Calculated properties

In the lab, unstrained SiC (phase not stated) shows an electron mass of 0.6 m_e (mean value). 27R-SiC (+1% uniaxial strain along [1-100]) was studied in GFN1-xTB (tight binding), where its electron effective mass equals 0.58 electron masses.
ScGaO3 (R3c, No. 161) was studied in mBJ, where its electron effective mass equals 0.68 electron masses.